r²SCAN run on Ti at the Σ5 (001) twist GB in fcc Al, Al-site substitution at the site of greatest compression, GB area per solute 0.80 nm² (remark: this method missed its lab check; may depend on the cell's size) finished: segregation energy from a substitutional site in bulk Al (negative if bound) = -0.15 eV